r2SCAN meta-GGA gives a Zn atom (bonded to 4 O; 2.50 Å from the defect) at interstitial H (charge +1; as a hydroxyl; nearest metals Zn at 2.5 Å, Ga at 2.5 Å, Zn at 2.5 Å, Ga at 2.7 Å and Zn at 3.0 Å) in InGaZnO4 in a low-density amorphous state at 5.53 g/cm³ (remark: not checked against measurements; a learned potential made the glass; without the cell's charged background, about 0.2 eV higher per unit of positive charge; with the core hole its sign may differ) a Zn 1s XPS binding energy shift (initial-state approximation) referenced to the mean of all Zn sites in the defect-free film of 0.88 eV and a Zn 1s binding energy shift without final-state effects, relative to the same atom in the absence of the defect of 0.58 eV.